First-principles data

Task: estimate the DD-RSH-CAM result for Si on Ga's site in alpha-AgGaO2 (R-3m) (remark: further charges may be stable).
Answer: transition level ε(+1/0) measured from the VBM 2.60 eV and transition level ε(+1/0) measured down from the CBM 0.04 eV

Q: What does HSE06 give for Va_S in orthorhombic KBi2CuS4 (Cmc21) (site 4a at 0 0.43 0.01) (remark: further charges may be stable)?
A: The transition level ε(+2/0) measured from the VBM is 1.07 eV and the transition level ε(+2/0) measured down from the CBM is 0.43 eV.

Q: What does HSE06 give for monoclinic InTiVF6(001) surface (C2/c) (outermost layer half a plane of In, subsurface 3 F, from the bulk band edges)?
A: The VBM depth below vacuum is 4.8 eV.

Q: What does r2SCAN+rVV10 give for triclinic UH12C8O6(011) surface (P-1) (outermost layer H, subsurface C and 2 H, from the bulk band edges)?
A: The electron affinity (EA) is 4.4 eV.

Q: What does r²SCAN give for tetragonal Sc5MgCo4(100) surface (P4/mmm) (outermost layer 5 Sc, subsurface MgCo4 and, on the other side, outermost layer MgCo4, subsurface 5 Sc)?
A: The average surface formation energy is 1.86 J/m2 and the isotropic part of the mean tensile surface stress is 0.9 N/m.

Q: What does r2SCAN with HSE06 band edges give for Co_Hf in triclinic CaHfTi2O7 (P-1) (site 2i at 0.5 0.76 0.97) (remark: further charges may be stable)?
A: The transition level ε(−1/−2) measured from the VBM is 2.18 eV and the transition level ε(−1/−2) measured down from the CBM is 2.46 eV.

Task: estimate the r2SCAN with HSE06 band edges result for N_Si in beta-Si3N4.
Answer: number of unpaired electrons (q = +1) 0.00, number of unpaired electrons (q = 0) 1, number of unpaired electrons (q = -1) 0.00, number of unpaired electrons (q = -2) 1 and number of unpaired electrons (q = -3) 0.00

Q: What does r2SCAN+rVV10 with HSE06 band edges give for Ta_W in 2H-WSe2 (P63/mmc) (in the growth that favours it most)?
A: The formation energy at the VBM for charge state 0 is 0.25 eV and the formation energy at the VBM for charge state -1 is 0.34 eV.

Task: estimate the r²SCAN result for pyrite-type PtP2(111) surface (outermost layer 3 P, subsurface P).
Answer: isotropic surface stress f (tensile positive) 1.6 N/m

Q: What does r2SCAN+U give for triclinic MgV4O10(001) surface (P-1) (outermost layer half a plane of Mg, subsurface O)?
A: The magnetic moment within the atomic spheres of the uppermost V atoms is 0.66 μ_B.

Task: estimate the r²SCAN result for the (001) surface of Cr4AlB6 (Cmmm) (ending in AlB6 over 4 Cr and, on the other side, ending in 4 Cr over AlB6).
Answer: average surface formation energy 3.11 J/m2 and isotropic part of the mean tensile surface stress 0.8 N/m

Task: estimate the r2SCAN+U result for tetragonal Ba2FeO3F(100) surface (P4/nmm) (outermost layer Ba2FeO3F, subsurface Ba2FeO3F, from the bulk band edges).
Answer: VBM depth below vacuum 3.9 eV

Task: estimate the r²SCAN result for monoclinic OsSbS(010) surface (P21/c) (outermost layer SbS, subsurface Os, from the bulk band edges).
Answer: electron affinity (EA) 3.9 eV

Task: estimate the r2SCAN with HSE06 band edges result for P vacancy in ZnSiAsP (I212121) (in the growth that favours it most).
Answer: midgap formation energy 2.46 eV

Task: estimate the r²SCAN result for orthorhombic CaV3Sb4(011) surface (Fmmm) (outermost layer Sb, subsurface Sb).
Answer: change in distance of the outermost Sb atoms from the slab midplane on relaxation -0.32 Å

Task: estimate the HSE06 result for the (001) surface of MgGeAs2 (I-42d) (ending in half a plane of As over MgGe, from the bulk band edges).
Answer: VBM depth below vacuum 5.5 eV

Task: estimate the r²SCAN result for orthorhombic KNOF2(100) surface (Pnma) (outermost layer N, subsurface O, from the bulk band edges).
Answer: VBM depth below vacuum 6.7 eV

Task: estimate the r2SCAN+rVV10 result for triclinic C16H15CdClN2O2S(010) surface (P-1) (outermost layer H, subsurface H (out of CH), C (out of CH), H, 3 H, H and 3 C).
Answer: change in distance of the outermost H atoms from the slab midplane on relaxation -0.08 Å

Task: estimate the r²SCAN result for trigonal Y2AlF9(0001) surface (P-3m1) (outermost layer half a plane of F, subsurface Al, from the bulk band edges).
Answer: electron affinity (EA) 3.4 eV

Q: What does r2SCAN+rVV10 with HSE06 band edges give for S_Sb in triclinic RbSbS2 (P-1) (site 2i at 0.31 0.42 0.85, in the growth that favours it most)?
A: The formation energy at the VBM for charge state +1 is -0.03 eV, the formation energy at the VBM for charge state 0 is 0.75 eV and the formation energy at the VBM for charge state -1 is 1.82 eV.

Task: estimate the DD-RSH-CAM result for Ti_Al in rock-salt AlN.
Answer: transition level ε(+1/0) measured from the VBM 2.67 eV, transition level ε(+1/0) measured down from the CBM 4.11 eV, transition level ε(0/−1) measured from the VBM 4.35 eV, transition level ε(0/−1) measured down from the CBM 2.43 eV, transition level ε(−1/−2) measured from the VBM 5.72 eV and transition level ε(−1/−2) measured down from the CBM 1.06 eV

Task: estimate the r²SCAN result for orthorhombic CaCo2Ga3(001) surface (Cmcm) (outermost layer half a plane of Co, subsurface CaGa3).
Answer: change in distance of the outermost Co atoms from the slab midplane on relaxation -0.32 Å

Task: estimate the r2SCAN with HSE06 band edges result for Va_V in scheelite-type LuVO4 (remark: further charges may be stable).
Answer: transition level ε(−1/−2) measured from the VBM 2.65 eV, transition level ε(−1/−2) measured down from the CBM 1.53 eV, transition level ε(−2/−5) measured from the VBM 3.02 eV and transition level ε(−2/−5) measured down from the CBM 1.15 eV

Q: What does r²SCAN give for tetragonal Nb3Ga2(100) surface (P4/mbm) (outermost layer Nb, subsurface Ga and, on the other side, outermost layer Ga, subsurface Nb)?
A: The average surface formation energy is 2.48 J/m2 and the isotropic part of the mean tensile surface stress is 1.6 N/m.